Computed values

formula, symmetry, system, functional, result
CuTiO3, "P-1, No. 2", -, "Meep, on r2SCAN+U with the gap of HSE06", wire-grid extinction ratio at 193 nm 42.4 dB; wire-grid transmittance at 193 nm 27 %
CsPbAs, "P6_3mc, No. 186", -, r2SCAN+rVV10, bulk modulus 25 GPa
LiAuIn, "P6_3/mmc, No. 194", -, r2SCAN meta-GGA, density 9.32 g/cm³; energy above competing phases -19 meV/atom; cohesive energy 2.96 eV/atom; states at Fermi level 0.27 per eV per atom
CuAg2Ge2Si3P6, "I-42m, No. 121", -, r2SCAN meta-GGA, volume 18 Å³ per atom
Sc4SnSb3, "Pm-3m, No. 221", -, r2SCAN meta-GGA, density 5.40 g/cm³; energy above competing phases 68 meV/atom; cohesive energy 4.30 eV/atom; states at Fermi level 0.28 per eV per atom
Pt2HgSb, "Pbcm, No. 57", (110) face, r2SCAN meta-GGA, surface energy 0.8 J/m²
BaPd3Sb4, Cmcm, -, r2SCAN meta-GGA, volume 26 Å³ per atom
SrNiO3, "R32, No. 155", "temperature: 600, bands: hse06, doping: 19", r2SCAN's bands fitted to HSE06's (with spin-orbit coupling), "band gap of the bands used, in HSE06 with spin-orbit coupling, negative for an overlap 2.00 eV"